Computed values

When Be3As2 (I-42d) (ion: Be, by: vacancy, directions: 1) is calculated with a learned potential (on structures that it relaxed and DFT didn't), the diffusion barrier of beryllium vacancies along the easiest route, computed with a machine-learning force field (MLFF) is 0.47 eV.